First-principles data

Task: estimate the RPBE//rev-vdW-DF2 result for dissociation of adsorbed CO2 into adsorbed CO and an adsorbed O atom on Al-terminated γ-TiAl(110).
Answer: activation energy (E_a) relative to the adsorbed reactant state 0.08 eV and transition-state energy relative to the gas-phase reactant -0.13 eV

Task: estimate the r2SCAN+rVV10 on rescaled r2SCAN geometries result for S at a vacancy trap on the Sc sublattice of Al3Sc (#221) (S coordinated by 4 Al and 1 Sc) (remark: not checked against measurements).
Answer: binding energy of interstitial sulfur to the vacancy excluding ZPE (positive for attraction) 1.83 eV and vacancy trap binding energy for the sulfur interstitial (attraction positive, r2SCAN ZPVE included) 1.82 eV

Q: What does r²SCAN give for an O atom (bonded to 4 In; 3.32 Å from the defect) at an O vacancy holding two H (charge 0; as two H on metals; the missing O was bonded to 3 In and 1 Zn; nearest metals In at 2.1 Å, In at 2.3 Å, Zn at 2.3 Å, In at 2.4 Å and Zn at 2.9 Å) in amorphous InGaZnO4 (remark: not checked against measurements; a learned potential made the glass; includes a lasting rearrangement of the glass; with the core hole its sign may differ)?
A: The O 1s binding energy shift in the initial-state approximation, relative to the O mean in the pristine film is 0.27 eV and the initial-state chemical shift of the O 1s XPS binding energy from the same atom's defect-free value is 0.26 eV.

Q: What does r2SCAN+rVV10 on rescaled r2SCAN geometries give for Ar at a vacancy trap site in Mo (#229) (Ar in 14-fold Mo coordination) (remark: not checked against measurements)?
A: The binding energy of interstitial argon to the vacancy excluding ZPE (positive for attraction) is 7.67 eV and the vacancy trap binding energy for the argon interstitial (attraction positive, r2SCAN ZPVE included) is 7.71 eV.

Task: estimate the r2SCAN-D4//ωB97X-D3(BJ) result for the reactant complex of the gas-phase reaction Al(CH3CH(CH3)O)(CH3)2 + Si(O)(OSiH3)3 → Al(CH3CH(CH3)O)(CH2)(CH3) + Si(OH)(OSiH3)3 (doublet; second reactant: a molecular model of a non-bridging oxygen, which is an Si-O radical; surface modeled: silica) (remark: not checked against measurements).
Answer: relative enthalpy ΔH at 298 K (isolated reactants taken as zero) -288.8 kJ/mol

Q: What does scalar-relativistic LDA give for a pair of neutral B and Ne atoms in vacuum (lowest electronic state found, head-on collision, vs. center-of-mass energy) (remark: not checked against measurements)?
A: The distance of closest approach at 1000 eV is 0.2218 angstrom and the distance of closest approach at 3000 eV is 0.1201 angstrom.

Task: estimate the PBE0-D3(BJ) result for the gas-phase reaction Ta(NtBu)(NEt2)3 → Ta(NtBu)(NEt2)2 + NEt2.
Answer: Ta-N bond length to the leaving ligand in the reactant 2.004 angstrom, total Mayer-Wiberg bond order to the leaving ligand 0.91, compliance-based force constant of the bond that breaks 311 N/m, sum of Bader atomic charges over the leaving ligand in the reactant -0.56 e and electronic dissociation energy to unrelaxed fragments 413 kJ/mol

Task: estimate the r2SCAN+rVV10 result for atomic H adsorbed on bare α-quartz SiO2(0001), closed by siloxane bridges (coverage of 0.70 nm⁻²).
Answer: E_def(surface) 0.00 eV, interaction energy between the deformed adsorbate and the deformed surface -0.05 eV, nonlocal dispersion contribution to the adsorption energy -0.03 eV, ΔZPE of adsorption 0.02 eV and highest harmonic wavenumber of the adsorbate 190 1/cm